According to DFT (r2SCAN), rhombohedral Sc2SnI2 [R-3m] has a shear modulus of elasticity of 10 GPa and a Young's modulus E of 25 GPa.
According to r2SCAN+U, orthorhombic CaZnFe2Ti4O12 [Immm] has a shear modulus of elasticity of 114 GPa and a Young's modulus E of 290 GPa.